First-principles data

Q: What does r2SCAN+rVV10 give for pristine rutile TiO$_2$(110) after adsorption of 1.7 HBr/nm² (1.15 nm² cell) (remark: from a provisional projection; sensitive to the slab's thickness)?
A: The average O-Ti back-bond ICOHP before surface modification (bonds that stay intact, surface O that receives 1 added H) is -6.06 eV and the bond-averaged ICOHP for intact back bonds from surface O with 1 added H to neighboring Ti, after modification is -3.73 eV.